Calculations on an Ag2CdSiTe3Se(221) slab (space group Cm) with band alignment (HSE06, as a correction to r²SCAN+rVV10) (remark: a learned potential puts a cut that couldn't be used 0.08 J/m² lower) yield a CBM energy above the H⁺/H₂ level at pH 7 (HSE06) of -0.21 eV, an E(O₂/H₂O) − EV (HSE06, pH 7) of 0.24 eV and a lesser of the H₂ and O₂ evolution margins in neutral water at the lowest-energy facet with the HSE06 hybrid functional of -0.21 eV. Calculations on a BaMg2P2(11-20) slab (space group P-3m1) (against: water) with band alignment (HSE06, as a correction to r²SCAN+rVV10) yield a CBM energy above the H⁺/H₂ level at pH 7 (HSE06) of 1.43 eV, an E(O₂/H₂O) − EV (HSE06, pH 7) of -0.88 eV and a lesser of the available HER and OER overpotentials in neutral water at the HSE06 level of -0.88 eV. Calculations on an AgCdAlTe3(010) slab (space group Cm) with band alignment (HSE06, as a correction to r²SCAN+rVV10) yield a CBM energy above the H⁺/H₂ level at pH 7 (HSE06) of 0.24 eV, an E(O₂/H₂O) − EV (HSE06, pH 7) of -0.03 eV and a lesser of the H₂ and O₂ evolution margins in neutral water at the lowest-energy facet with the HSE06 hybrid functional of -0.03 eV. Calculations on a SmOI(001) slab (space group P4/nmm) with band alignment (HSE06, as a correction to r²SCAN+rVV10) yield a CBM energy above the H⁺/H₂ level at pH 7 (HSE06) of 1.67 eV, an E(O₂/H₂O) − EV (HSE06, pH 7) of 1.66 eV and a lesser of the H₂ and O₂ evolution margins in neutral water at the lowest-energy facet with the HSE06 hybrid functional of 1.66 eV. With band alignment (HSE06, as a correction to r²SCAN+rVV10), we obtain for the (11-1) surface of Cu2Ga2TeSe3 (space group C2) a CBM energy above the H⁺/H₂ level at pH 7 (HSE06) of -0.11 eV, an E(O₂/H₂O) − EV (HSE06, pH 7) of 0.23 eV and a lesser of the H₂ and O₂ evolution margins in neutral water at the lowest-energy facet with the HSE06 hybrid functional of -0.11 eV. Calculations on an ilmenite-type CdGeO3(0001) slab (atoms: as cut, against: water) with band alignment (HSE06, as a correction to r²SCAN+rVV10) yield a CBM energy above the H⁺/H₂ level at pH 7 (HSE06) of 2.66 eV, an E(O₂/H₂O) − EV (HSE06, pH 7) of -0.46 eV and a lesser of the available HER and OER overpotentials in neutral water at the HSE06 level of -0.46 eV. Calculations on a rock-salt CaO(100) slab with band alignment (HSE06, as a correction to r²SCAN+rVV10) yield a CBM energy above the H⁺/H₂ level at pH 7 (HSE06) of 4.36 eV, an E(O₂/H₂O) − EV (HSE06, pH 7) of -0.27 eV and a lesser of the H₂ and O₂ evolution margins in neutral water at the lowest-energy facet with the HSE06 hybrid functional of -0.27 eV. With band alignment (HSE06, as a correction to r²SCAN), we obtain for a BiVO4(010) slab (space group Pbcn) (against: water) a CBM energy above the H⁺/H₂ level at pH 7 (HSE06) of -0.42 eV, an E(O₂/H₂O) − EV (HSE06, pH 7) of 2.93 eV and a lesser of the available HER and OER overpotentials in neutral water at the HSE06 level of -0.42 eV. Calculations on a Cd3BeTe4(110) slab (space group P-43m) with band alignment (HSE06, as a correction to r²SCAN+rVV10) yield a CBM energy above the H⁺/H₂ level at pH 7 (HSE06) of 0.57 eV, an E(O₂/H₂O) − EV (HSE06, pH 7) of 0.46 eV and a lesser of the H₂ and O₂ evolution margins in neutral water at the lowest-energy facet with the HSE06 hybrid functional of 0.46 eV. Calculations on the (130) surface of Cu2CdGeTe3S (space group Cm) (against: water) with band alignment (HSE06, as a correction to r²SCAN+rVV10) yield a CBM energy above the H⁺/H₂ level at pH 7 (HSE06) of -0.13 eV, an E(O₂/H₂O) − EV (HSE06, pH 7) of -0.20 eV and a lesser of the available HER and OER overpotentials in neutral water at the HSE06 level of -0.20 eV.